Calculated properties

Compound; Space group; Case; Theory; Result
Au1 Bi23 Se24 Te24; #8; (1 0 0) slab; r2SCAN+rVV10; surface energy 0.37 J/m²
Ag2 Hg1 S3 Se1 Sn1; #8; -; the study of doping limits (r2SCAN+rVV10, against HSE06's band edges); "n-type doping limit below the conduction-band bottom -0.071 eV; p-type doping limit above the valence-band top 0.28 eV"